Simulation summary

We ran r²SCAN with HSE06 band edges on a Na-for-Zn substitution in ordered ZnSe0.25S0.75 [P-43m] (ordered phase of the alloy, optimal growth conditions for incorporation, chemical potentials of -1.93 eV (Na) and -1.64 eV (Zn) relative to their elemental references) (remark: not checked against measurements) and found that its formation energy (charge +1, Fermi level at VBM) is 1.88 eV, its formation energy (charge -1, Fermi level at VBM) is 2.18 eV and its defect formation energy with EF halfway between the VBM and CBM is 0.67 eV.
We ran r²SCAN with HSE06 band edges on a Ni-for-Si substitution in hafnium orthosilicate [I41/amd] (at the chemical-potential limit giving the lowest formation energy, Δμ(Ni) = -1.31 eV, Δμ(Si) = -7.1 eV (elemental references)) (remark: not checked against measurements) and found that its formation energy (charge +1, Fermi level at VBM) is 1.89 eV, its formation energy (charge 0, Fermi level at VBM) is 2.94 eV, its formation energy (charge -1, Fermi level at VBM) is 4.78 eV, its formation energy (charge -2, Fermi level at VBM) is 8.62 eV and its defect formation energy with EF halfway between the VBM and CBM is 1.15 eV.
When a Si-for-P substitution in ordered In0.5Al0.5P [P-4m2] (each chemical potential set to the energy per atom of the pure element) is calculated with hybrid DFT (HSE06) (remark: not converged with the cell's size; not checked against measurements), the formation energy (charge +1, Fermi level at VBM) is 2.42 eV.
We ran r²SCAN+rVV10 with HSE06 band edges + a hydrogenic model with r²SCAN's band mass on a P-for-Pb substitution in rock salt lead sulphide (at the chemical-potential limit giving the lowest formation energy, Δμ(P) = 0 eV, Δμ(Pb) = -0.63 eV (elemental references)) (remark: not checked against measurements) and found that its formation energy (charge 0, Fermi level at VBM) is 1.68 eV.
When a Si-for-O substitution in cubic lanthanum(III) oxide (at the chemical-potential limit giving the lowest formation energy, Δμ(Si) = -0.56 eV, Δμ(O) = -5.41 eV (elemental references)) is calculated with r²SCAN with HSE06 band edges (remark: an unsure finite-size correction; not checked against measurements), the formation energy (charge +6, Fermi level at VBM) is -16.07 eV, the formation energy (charge +5, Fermi level at VBM) is -13.68 eV, the formation energy (charge +4, Fermi level at VBM) is -10.77 eV and the defect formation energy with EF halfway between the VBM and CBM is -1.37 eV.
We ran r²SCAN with HSE06 band edges on a F interstitial defect in B-niobia [C2/c] (under the most favourable growth conditions for the dopant, Δμ_F = -2.84 eV relative to the elemental phase) (remark: a lower state may be missing; the guest may have taken a host atom's site; not checked against measurements) and found that its formation energy (charge +4, Fermi level at VBM) is -3.57 eV, its formation energy (charge +3, Fermi level at VBM) is -2.41 eV, its formation energy (charge +2, Fermi level at VBM) is -1.25 eV, its formation energy (charge +1, Fermi level at VBM) is 0.70 eV and its defect formation energy with EF halfway between the VBM and CBM is 2.73 eV.
When a La-for-Sn substitution in ordered inverse spinel zinc orthostannate [P4122] (at the chemical-potential limit giving the lowest formation energy, Δμ(La) = -8.19 eV, Δμ(Sn) = -3.41 eV (elemental references)) is calculated with r²SCAN with HSE06 band edges (remark: a lower state may be missing; not checked against measurements), the formation energy (charge +1, Fermi level at VBM) is 3.82 eV.
We ran hybrid DFT (HSE06) on a Pb-for-B substitution in boron nitride [F-43m] (each chemical potential set to the energy per atom of the pure element) (remark: not converged with the cell's size; not checked against measurements) and found that its formation energy (charge 0, Fermi level at VBM) is 16.55 eV.
When a Sr-for-In substitution in ordered In0.75Al0.25As [P-43m] (ordered phase of the alloy, optimal growth conditions for incorporation, chemical potentials of -2.61 eV (Sr) and -0.61 eV (In) relative to their elemental references) is calculated with r²SCAN+rVV10 with HSE06 band edges (remark: not checked against measurements), the formation energy (charge +1, Fermi level at VBM) is 2.42 eV, the formation energy (charge 0, Fermi level at VBM) is 2.40 eV, the formation energy (charge -1, Fermi level at VBM) is 2.79 eV and the defect formation energy with EF halfway between the VBM and CBM is 2.27 eV.
When a Ga-for-Si substitution in zircon (ZrSiO4) (at the chemical-potential limit giving the lowest formation energy, Δμ(Ga) = -3.57 eV, Δμ(Si) = -7.11 eV (elemental references)) is calculated with r²SCAN with HSE06 band edges + a polaron self-interaction correction (remark: not checked against measurements), the formation energy (charge 0, Fermi level at VBM) is 2.59 eV.
We ran r²SCAN+rVV10 with HSE06 band edges on B on Bi's site in BiSbTe3 [P2/m] (an ordered alloy, in the growth that favours it most, with chemical potentials relative to the elements of 0 eV for B and -0.67 eV for Bi) (remark: an unsure finite-size correction; not checked against measurements) and found that its formation energy (charge 0, Fermi level at VBM) is 1.57 eV and its defect formation energy with EF halfway between the VBM and CBM is 1.57 eV.
When Y on Ge's site in Ge4Se3S [P-1] (an ordered alloy, on the 2i site with 1 S + 2 Se neighbours at a mean 2.53 Å, in the growth that favours it most, with chemical potentials relative to the elements of -5.18 eV for Y and 0 eV for Ge) is calculated with r²SCAN+rVV10 with HSE06 band edges (remark: not converged with the cell's size; not checked against measurements), the formation energy (charge +1, Fermi level at VBM) is 0.60 eV and the defect formation energy with EF halfway between the VBM and CBM is 1.33 eV.
We ran r²SCAN with HSE06 band edges on a H interstitial defect in ordered Ga0.75Al0.25P [P-43m] (ordered phase of the alloy, optimal growth conditions for incorporation, H chemical potential -0.71 eV relative to its elemental reference) (remark: a lower state may be missing; not checked against measurements) and found that its formation energy (charge +1, Fermi level at VBM) is 1.05 eV, its formation energy (charge 0, Fermi level at VBM) is 2.85 eV, its formation energy (charge -1, Fermi level at VBM) is 3.63 eV and its defect formation energy with EF halfway between the VBM and CBM is 2.19 eV.
We ran hybrid DFT (HSE06) on a K-for-Al substitution in α-aluminium oxide [R-3c] (each chemical potential set to the energy per atom of the pure element) (remark: not checked against measurements) and found that its formation energy (charge +2, Fermi level at VBM) is 10.39 eV, its formation energy (charge +1, Fermi level at VBM) is 10.71 eV and its formation energy (charge 0, Fermi level at VBM) is 12.20 eV.
We ran r²SCAN+rVV10 with HSE06 band edges + a hydrogenic model with r²SCAN's band mass on an Ag interstitial defect in zinc blende cadmium telluride [F-43m] (under the most favourable growth conditions for the dopant, Δμ_Ag = 0 eV relative to the elemental phase) (remark: a lower state may be missing; not checked against measurements) and found that its formation energy (charge 0, Fermi level at VBM) is 1.47 eV.
We ran r²SCAN+rVV10 with HSE06 band edges on interstitial Ag in α-As2Te3 [C2/m] (in the growth that favours it most, with chemical potentials relative to the elements of -0.12 eV for Ag) (remark: a lower state may be missing; not checked against measurements) and found that its formation energy (charge +1, Fermi level at VBM) is 0.21 eV and its defect formation energy with EF halfway between the VBM and CBM is 0.59 eV.